Mg7S6Se in Imm2, Sb substituting for S (site 2 of 3), 8.33% Sb
functional: PBEsol0
remark: doubtful: the k-mesh, or the interpolation on it, may be too coarse
total spin magnetic moment of the cell: 0.500 Bohr magnetons
maximum site-projected spin moment: 0.163 Bohr magnetons

CdPbI4 in R-3m, neutral vacancy on the iodine sublattice (V(I)) (next to 3 Cd), 24-atom cell
functional: DFT (LDA)
remark: doubtful
total spin magnetic moment of the cell: 0.410 Bohr magnetons
maximum site-projected spin moment: 0.029 Bohr magnetons

GaInAsSb in R3m, neutral vacancy on the indium sublattice (V(In)), 28-atom cell
functional: HSEsol
total spin magnetic moment of the cell: 2.995 Bohr magnetons
maximum site-projected spin moment: 0.212 Bohr magnetons

sulfur (S) in P3221, arsenic at a substitutional site (As(S)), 1 in 27
functional: DFT-PBEsol
total spin magnetic moment of the cell: 1 Bohr magnetons
maximum site-projected spin moment: 0.336 Bohr magnetons

CdMgSSe in P3m1, substitutional antimony impurity at the magnesium site (Sb(Mg)), 1 in 9
functional: PBEsol+D3(BJ)
remark: doubtful: the moment doesn't fit the electron count, so bands are partly filled on this k-mesh
total spin magnetic moment of the cell: 0.750 Bohr magnetons
maximum site-projected spin moment: 0.370 Bohr magnetons

MoWS3Te in P3m1, substitutional niobium impurity at the tungsten site (Nb(W)), under -1.5% of biaxial strain in the (0001) plane (on the ordered crystal's own axes), 1 in 4
functional: r²SCAN+rVV10
remark: doubtful: the moment doesn't fit the electron count, so bands are partly filled on this k-mesh
total spin magnetic moment of the cell: 0.875 Bohr magnetons
maximum site-projected spin moment: 0.236 Bohr magnetons

ZnMgSiO4 in Imma, neutral vacancy on the silicon sublattice (V(Si)), 28-atom cell
functional: rVV10
remark: doubtful: the run may have ended in a false, metastable or unconverged electronic or spin state
total spin magnetic moment of the cell: 1.965 Bohr magnetons
maximum site-projected spin moment: 0.285 Bohr magnetons

2H-WSe2 in P63/mmc, neutral W vacancy, 24-atom cell
functional: DFT (LDA)
remark: doubtful: the moment doesn't fit the electron count, so bands are partly filled on this k-mesh
total spin magnetic moment of the cell: 0.523 Bohr magnetons
maximum site-projected spin moment: 0.061 Bohr magnetons

InGa3Se3S in P3m1, Cl substituting for Se (site 1 of 3), 1 in 12
functional: PBE+D3
remark: doubtful: the moment doesn't fit the electron count, so bands are partly filled on this k-mesh
total spin magnetic moment of the cell: 0.556 Bohr magnetons
maximum site-projected spin moment: 0.100 Bohr magnetons

BiMnK in P4/nmm, neutral vacancy on the manganese sublattice (V(Mn)), 24-atom cell
functional: optB88-vdW
remark: doubtful: the moment doesn't fit the electron count, so bands are partly filled on this k-mesh
total spin magnetic moment of the cell: 3.792 Bohr magnetons
maximum site-projected spin moment: 4.048 Bohr magnetons

ZnCdTe2 in P3m1, substitutional aluminum impurity at the zinc site (Al(Zn)) (site 3 of 3), 1 in 9
functional: DFT-r2SCAN
remark: doubtful
total spin magnetic moment of the cell: 0.111 Bohr magnetons
maximum site-projected spin moment: 0.028 Bohr magnetons

NbK3O8 in I-42m, neutral vacancy on the potassium sublattice (V(K)) (12-fold site), 24-atom cell
functional: DFT-r2SCAN
total spin magnetic moment of the cell: 1 Bohr magnetons
maximum site-projected spin moment: 0.094 Bohr magnetons